Formula  Functional  Work of separation (WoS) [J m-2]  Minimum atom–atom distance between film and substrate [Å]  Interface dipole [eV]
P-3m1 SrMg2As2(0001) on Fd-3m Ge(110), fit 2  r2SCAN+rVV10  0.896  2.58  -1.34